Within DFT (r2SCAN), Ti5Fe4Al (P4/mmm) is found to have an average volume per atom of 14.0 Å^3/atom.
Within DFT (r2SCAN), Cu8Si (I4/mmm) is found to have an average volume per atom of 11.5 Å^3/atom.